formula & symmetry & case & method & remark & result \\
\hline
CdZnTe2 & P-4m2 & -2% biaxial strain parallel to (001) & PW91 & - & mean atomic volume 31.8 Å^3/atom \\
ZrTiN2 & R-3m & - & PBEsol & doubtful: it includes the strain energy of another functional's geometry & enthalpy of formation -1.91 eV per atom \\